Calculated properties

Within MS0, Hg₂Zn₃S₅ [R3m] (remark: doubtful: it includes the strain energy of another functional's geometry) is found to have a formation energy of -0.51 eV/atom.
α-W2C [P-3m1] was studied in r²SCAN, where its formation energy equals 0.03 eV/atom. In the lab, it shows a formation enthalpy of -26.4 kJ/mol, or -0.0912 eV/atom (298 K).
Within PBEsol+D3(BJ), CaBaSe₂ [R3̄m] is found to have a formation energy of -2.05 eV/atom.
Within r²SCAN+rVV10, Ge₃S₂Se [C2/c] is found to have a formation energy of -0.20 eV/atom.
Ag2ScGaSe2Te2 [C2] was studied in HSE, where its formation energy equals -0.73 eV/atom.
Within HSE, ZrTiMoCu [F-43m] (remark: doubtful: it includes the strain energy of another functional's geometry) is found to have a formation energy of -0.01 eV/atom.
Within HSE, LaNbAl₄ [F4̄3m] is found to have a formation energy of -0.31 eV/atom.
Au₂InBS₄ [I4̄] was studied in rSCAN (remark: doubtful: it includes the strain energy of another functional's geometry), where its formation energy equals -0.28 eV/atom.
Sc2O2Se [P-3m1] was studied in GGA-PBEsol, where its formation energy equals -3.02 eV/atom.
Within PET-MAD-S 1.6 (machine-learned potential), Mg₈SeSTe₆ [Pm] is found to have a formation energy of -1.19 eV/atom.
MgPb₄Te₂S₂Se [C2/m] was studied in PET-OMAD-S (machine-learned potential), where its formation energy equals -0.57 eV/atom.
Within GGA-PBEsol, Mg₃CoMn₆O₁₆ [P3m1] (remark: not the ground state) is found to have a formation energy of -1.92 eV/atom.
Sr₂Cu₂NiO₂Se₂ [I4/mmm] was studied in r²SCAN+rVV10, where its formation energy equals -1.52 eV/atom.
TaZnGa₂ [P4/mmm] was studied in r²SCAN, where its formation energy equals -0.09 eV/atom.
Pb₂Sn₂Se₂STe [Pmmm] was studied in r²SCAN, where its formation energy equals -0.48 eV/atom.
Ta₂W₂Cu [C2/m] was studied in r²SCAN, where its formation energy equals 0.19 eV/atom.
V₇Al [Cmmm] was studied in PET-OMat-S (machine-learned potential), where its formation energy equals -0.08 eV/atom.
Within PET-OMat-S (machine-learned potential), Pb₄S₃Se [Pmmn] is found to have a formation energy of -0.48 eV/atom.
AlB₃N₃P [R3m] was studied in HSE, where its formation energy equals -0.65 eV/atom.
Within WC, MoPb₂ [I4/mcm] (remark: doubtful: it includes the strain energy of another functional's geometry) is found to have a formation energy of 0.34 eV/atom.
Ag6InSn [P-6m2] was studied in GAM, where its formation energy equals -0.06 eV/atom.
Within r²SCAN, CsK₂RbAu₂P₂ [Pm] is found to have a formation energy of -0.57 eV/atom.
BaCaGeBi [Pmmm] was studied in HSE, where its formation energy equals -0.54 eV/atom.
YCuSn [P4/nmm] was studied in r²SCAN+SOC, where its formation energy equals -0.65 eV/atom.
Within RPA@r²SCAN, Sc2ZnGeO6 [R3] is found to have a formation energy of -2.81 eV/atom.
1T-manganese diselenide was studied in HSE (remark: doubtful: it includes the strain energy of another functional's geometry), where its formation energy equals -0.52 eV/atom. When MnSe2 (Pa-3) is measured, the formation enthalpy is -180.5 kJ/mol (298 K).
Within vdW-DF-cx, Cd₂YBiO₆ [R3] is found to have a formation energy of -1.87 eV/atom.
Within GGA-PBEsol, MgPtSi [F4̄3m] is found to have a formation energy of -0.60 eV/atom.
Within OFR2, Hf₂PtH₂ [I4/mmm] is found to have a formation energy of -0.73 eV/atom.
Mg5SSe4 [Immm] was studied in r²SCAN+rVV10 (remark: doubtful: it includes the strain energy of another functional's geometry), where its formation energy equals -1.52 eV/atom.
Within HSE, InAl₃As₂Sb₂ [R3m] is found to have a formation energy of -0.36 eV/atom.
Ta₂RuRh [Fm3̄m] was studied in SG4, where its formation energy equals -0.24 eV/atom.